Simulation summary

formula; symmetry; system; functional; remark; result
Au5Al2; C2/c; -; LDA; doubtful: it includes the strain energy of another functional's geometry; formation energy from the elements -0.3 eV/atom
Y2PdMn3Sn4; P-4m2; on the lattice of Y2PdMn3Ga4; r²SCAN; -; "average nearest-neighbor distance 2.616 Å; avg. 1NN shell distance (Sn site) 2.531 Å"
GaScO3; R3m; -; LDA; -; computed band gap Eg 2.0 eV
ZrIrCuAl; P-43m; -; r²SCAN; -; "mass per unit volume 9.911 g cm⁻³; average nearest-neighbor distance 2.611 Å; unit-cell parameter a 6.305 Å"
HfZr4In; P4/mmm; -; PET-OMat-S (machine-learned potential); -; compression modulus 86 GPa
Al6Sb5As; Cm; -; r²SCAN; -; formation energy from the elements -0.3 eV/atom
CBrN; R3m; -; HSE06+D3; -; computed band gap Eg 6.7 eV
V2CoNiSi2; P-4m2; +1% biaxial strain in the (001) plane, other dimensions held; mBEEF; -; computed band gap Eg 0.0 eV
Ag2ZnGeSSe3; Cm; -; CAM-B3LYP; -; computed Eg (direct) 3.480 eV
Mo2Ga2C; P63/mmc; -; rSCAN; doubtful: it includes the strain energy of another functional's geometry; formation energy from the elements -0.2 eV/atom
Mo4GaGeC2; P-6m2; -4.5% uniaxial strain along [0001]; r²SCAN; -; "density of states N(E) averaged over approximately EF ± 0.2 eV 0.492 states/eV per atom; E_strain 14.51 meV/atom; stress along the uniaxial loading direction (positive for tension) -7.139 GPa"
AuSbO2; C2/m; -; GGA-PBEsol; -; electron effective mass 0.66 m_e